DFT results

When an aluminum-for-carbon substitution in 4H-silicon carbide [P6_3mc, hexagonal] (4H, h-site C, charge +4, 1 unpaired electron, Al relaxed away from the site like an interstitial beside a vacancy, defect density 1e20 cm⁻³, without free-carrier scattering, averaged over crystal directions) is calculated with PBEsol (partly with r2SCAN force constants) + T-matrix and Boltzmann transport (remark: the same calculation in r2SCAN missed its lab check on dopants that give free carriers; the defect's scattering is probably a little low; leaves out scattering by the defect's spin or reorientation; rough, as its electronic state depends on the k-points; sensitive to a small gap between the defect's levels), the loss of lattice thermal conductivity (LTC) at room temperature is 72 % and the extra thermal resistivity at room temperature is 6.2 m K/kW.